## Sn2CuAg (space group P-3m1)
DFT (PBEsol) results
bulk modulus: 82 GPa

## CdAu5 (space group F-43m)
DFT (PBEsol) results
bulk modulus: 137 GPa